DFT results

[r2SCAN molecular dynamics] GaN(0001) with θ(Cl) = 3/4 ML, 1 ML being one per top Ga, recoil ejection of N from the surface, single trajectory, N bonded to 4 Ga atoms of the slab and 2.76 Å lower than the highest atom, given 12.44 eV of kinetic energy along the outward normal, 1.05 nm² supercell, T = 0 K: displacement of N along the outward surface normal after 4.2 fs = 0.54 Å, displacement of N along the outward surface normal after 8.77 fs = 1.07 Å, displacement of N along the outward surface normal after 13.06 fs = 1.52 Å, displacement of N along the outward surface normal after 19.04 fs = 2.05 Å, displacement of N along the outward surface normal after 26.53 fs = 2.57 Å, displacement of N along the outward surface normal after 36.09 fs = 3.06 Å